Computed values

NaLi2Tl2Br5 (Cm) by DFT (PBEsol) (remark: doubtful: the cell and its end members may not have kept one structure) → energy of mixing from Na3Tl2Br5 and Li3Tl2Br5 in the C2/m structure 11.47 meV/atom
Br5LiNa2Tl2 (C2/m) by HSE06 hybrid DFT (remark: doubtful: the cell and its end members may not have kept one structure) → energy of mixing from Na3Tl2Br5 and Li3Tl2Br5 in the C2/m structure 24.32 meV/atom